Q: What does r²SCAN give for a (311) slab of cubic VRuAs (#216) (outermost layer V, subsurface As, from the bulk band edges)?
A: The electron affinity is 4.40 eV.